Simulation summary

a-Al2O3/a-InGa3Zn2O8 interface with a nearby oxygen vacancy, 1.6 Å into the amorphous InGa3Zn2O8 from interface 2, at a site bonded to 1 Ga + 2 Zn by HISS (remark: one site in one model; one charge is only metastable; the glass itself may hold the carrier; includes a wider rearrangement of the stack; a lower structure may be missing; the same calculation in HSE06 missed its lab check) → Fermi level above the amorphous InGa3Zn2O8 VBM at which charge states +2 and 0 have equal formation energy 4.34 eV